Calculated properties

sillimanite (Al2SiO5) (Pnma), +2% uniaxial strain along [001]
functional: DFT-PBEsol
longest distance from Si to its first shell of neighbours: 1.656 Å
mean transverse strain: -0.520 %

SnSi3O8 (C2/m), +0.5% biaxial strain in the (100) plane
functional: DFT-r2SCAN
longest distance from Si to its first shell of neighbours: 1.878 Å
strain normal to the (100) plane: -0.485 %